DFT results

crystal	system	functional	remark	d33,f (clamped film, along c) [pm/V]
Pca2₁ HfO2 with Sc on 9.38% and V on 9.38% of the cation sites	at zero stress, single quasirandom Hf26Sc3V3O64 supercell without domain walls, tensor axes: 1 long axis, 3 along P (P = 0 in fluorite)	r2SCAN+rVV10	not checked against measurements; functionals disagree widely	-5.58
Pca2₁ HfO2 with Sr on 6.25% and Mo on 6.25% of the cation sites	at zero stress, single quasirandom Hf28Sr2Mo2O64 supercell without domain walls, tensor axes: 1 long axis, 3 along P (P = 0 in fluorite)	DFT-PBEsol	not checked against measurements	-4.92